Calculated properties

| Formula | Space group | Case | Theory | Remark | Result |
|---|---|---|---|---|---|
| cubic boron nitride | - | boron–nitrogen divacancy, charge +1, spin 1/2, about Cs symmetry, nucleus: B with 4 N at 1.47 to 1.60 Å, 3.06 Å from the atom with the most spin, mean of 2 alike | HSE06 | - | quadrupole coupling eQVzz/h of ¹¹B -1.37 MHz; field-gradient asymmetry η 0.56; net spin on the atom (in its Voronoi cell) -0.003 electrons; net s spin on the atom (in its PAW sphere) -0.001 electrons; net p spin on the atom (in its PAW sphere) -0.002 electrons |
| monoclinic HfO2 | P21/c | interstitial B, charge +2, spin 1/2, about C1 symmetry, nucleus: B with 3 O at 1.44 to 1.48 Å and 3 Hf at 2.60 to 2.71 Å, part of the defect and with the most spin | DD-PBE0 on HSE06 geometries | this charge is never the stable one; the sign means little, as η is near 1 | quadrupole coupling eQVzz/h of ¹¹B -0.33 MHz |
| C | Fd-3m | B on C's site next to a vacancy of C, charge -1, spin 1, about C3v symmetry, nucleus: B with 3 C at 1.57 Å, part of the defect, 2.58 Å from the atom with the most spin | r2SCAN on HSE06 geometries | - | quadrupole coupling eQVzz/h of ¹¹B 4.11 MHz; net spin on the atom (in its Voronoi cell) -0.091 electrons |
| zinc-blende SiGe | F-43m | B on Ge's site next to a vacancy of Si, an ordered alloy, charge 0, spin 1/2, about Cs symmetry, nucleus: B with 3 Si at 2.03 Å, part of the defect, 4.38 Å from the atom with the most spin | r2SCAN on HSE06 geometries | - | quadrupole coupling eQVzz/h of ¹¹B 3.67 MHz; net spin on the atom (in its Voronoi cell) 0.000 electrons |
| 4H-silicon carbide | P6$_3$mc, hexagonal | complex formed by C-site B and Si-site B, 4H polytype, charge -1, spin 1/2, on the hexagonal site of Si and the quasi-cubic site of C, about Cs symmetry, nucleus: B with 3 C at 1.69 to 1.70 Å, part of the defect, 2.05 Å from the atom with the most spin | HSE06 | - | quadrupole coupling eQVzz/h of ¹¹B 1.85 MHz; field-gradient asymmetry η 0.01; net spin on the atom (in its Voronoi cell) 0.217 electrons; net s spin on the atom (in its PAW sphere) 0.008 electrons; net p spin on the atom (in its PAW sphere) 0.119 electrons |
| diamond cubic Si | Fd-3m | B on Si's site next to interstitial Mn, charge 0, spin 2, about Cs symmetry, nucleus: B with 4 Si at 2.08 to 2.15 Å and 1 Mn at 2.25 Å, part of the defect, 2.25 Å from the atom with the most spin | r2SCAN on HSE06 geometries | - | quadrupole coupling eQVzz/h of ¹¹B -0.55 MHz; net spin on the atom (in its Voronoi cell) 0.064 electrons |
| β-silicon nitride | - | Si-site B, charge 0, spin 1/2, about Cs symmetry, nucleus: B with 4 N at 1.57 to 1.74 Å, part of the defect, 1.74 Å from the atom with the most spin | r2SCAN on HSE06 geometries | - | quadrupole coupling eQVzz/h of ¹¹B 1.18 MHz; net spin on the atom (in its Voronoi cell) -0.013 electrons |
| quartz (silicon dioxide) | P3$_2$21, trigonal | B interstitial, charge +2, spin 1/2, about C1 symmetry, nucleus: B with 3 O at 1.48 to 1.54 Å and 1 Si at 2.33 Å, part of the defect and with the most spin | r2SCAN on HSE06 geometries | this charge is never the stable one | quadrupole coupling eQVzz/h of ¹¹B -1.96 MHz; net spin on the atom (in its Voronoi cell) 0.726 electrons |